Calculated properties

α-cristobalite SiO2(101) with 4.9 NH2 per nm², etch step (*O)SiF3 + Cl2(g) → *OCl + SiClF3(g) (Cl2 breaking the last Si-O back bond; once the site has reacted with 2 HF), 1.63 nm² cell | r²SCAN+rVV10 (remark: the surface is metastable, as it has a lower form) | Si-Cl distance at the transition state (a bond that the reaction forms): 3.05 Å | O-Cl distance at the transition state (a bond that the reaction forms): 1.86 Å | Cl-Cl distance at the transition state (a bond that the reaction breaks): 2.32 Å | Si-O distance at the transition state (a bond that the reaction breaks): 2.71 Å